Simulation summary

When an As vacancy (VAs) in CaAs in P-62m, hexagonal (Wyck. 4h, x/a = 1/3, y/b = 2/3, z/c = 0.22) is calculated with r2SCAN+rVV10 with HSE06 band edges, the no. of unpaired electrons for defect charge +1 is 0.00 and the no. of unpaired electrons for defect charge 0 is 1.
When N at the O position (NO) in CuAg2AsO4 in P1, triclinic (1a site at x = 0.09, y = 0.26, z = 0.26, growth conditions giving the lowest defect formation energy) is calculated with r2SCAN with HSE06 band edges, the ΔH_f (E_F = E_VBM + E_g/2) is 3.47 eV.
When a Be vacancy (VBe) in ZnBeSi2As4 in I-4, tetragonal (optimal growth conditions for forming the defect) is calculated with r2SCAN with HSE06 band edges, the ΔH_f (E_F = E_VBM + E_g/2) is 1.06 eV.
When Li at the Cd position (LiCd) in Cd2SO6H2 in C2/c, monoclinic is calculated with r2SCAN with HSE06 band edges (remark: further charges may be stable), the no. of unpaired electrons for defect charge 0 is 1 and the no. of unpaired electrons for defect charge -1 is 0.00.
We ran HSE06 on the (001) CuGd2RbSe4 surface in Cmcm, orthorhombic (terminated by a half-occupied layer of RbCuSe, with Se beneath, from the bulk band edges) and found that its E_vac − E_VBM is 5.0 eV.
When the (110) Ti2ON surface in P4/mmm, tetragonal (Ti2ON-terminated, with Ti2ON beneath) is calculated with r2SCAN, the sphere-integrated magnetisation of the outermost titanium atoms is 0.14 μB.
When Al on Si's site next to F on O's site in HfSiO4 in I41/amd is calculated with HSE06 (remark: Al_Si–F_O(-2) has rearranged away from the named sites; the host may rearrange around Al_Si–F_O(-2); shallow levels aren't counted), the lowest stable charge state is -2 e.
We ran r2SCAN on the (0001) surface of La6MoO12 in R-3 (ending in 3 O over 3 O and 3 La, from the bulk band edges) and found that its electron affinity is 2.9 eV.
We ran r2SCAN with HSE06 band edges on interstitial Te in Sr2TeF2 in I4/mmm (remark: further charges may be stable) and found that its no. of unpaired electrons for defect charge 0 is 0.00, its no. of unpaired electrons for defect charge -1 is 1 and its no. of unpaired electrons for defect charge -2 is 0.00.
We ran r2SCAN with HSE06 band edges on a Zn interstitial (Zn_i) in minrecordite CaZnC2O6 (remark: further charges may be stable) and found that its zero-phonon line energy E_ZPL for capture of a hole by the defect with charge +1 is 3.21 eV, its lattice reorganization energy λ (h⁺ capture, initial q = +1) is 1.84 eV, its average phonon energy for hole capture in charge state +1 is 59 meV, its Huang–Rhys factor S (lower bound, hole capture, q = +1) is 31.2, its classical activation barrier to radiationless hole capture at a centre of charge +1 is 0.25 eV and its vertical emission energy for radiative hole capture by the +1 state is 1.37 eV.
When F migration by the interstitial mechanism in SnO2 (rutile, charge +1) is calculated with RPA+ on HSE06's orbitals (remark: this method missed its lab check), the barrier height for migration in the [1 1 0] direction is 1.80 eV.
We ran r2SCAN on a (10-11)-oriented surface of CuHPO4 (copper(II) hydrogen phosphate) in R-3, rhombohedral (CuHO2-terminated, with O and O beneath) and found that its out-of-plane displacement of outer oxygen atoms (positive away from the slab centre) is -0.02 angstrom, its out-of-plane displacement of outer hydrogen atoms (positive away from the slab centre) is 0.07 angstrom and its out-of-plane displacement of outer copper atoms (positive away from the slab centre) is -0.62 angstrom.